Computed values

Task: estimate the r2SCAN+D3(BJ)-ATM result for tetragonal perovskite rubidium tantalate (space group P4mm).
Answer: computed direct gap E_g,dir 3.238 eV

Q: What does HSE06 give for a two-dimensional crystal of HfSTe (biaxial strain ε_∥ = +1%)?
A: The computed direct gap E_g,dir is 1.113 eV.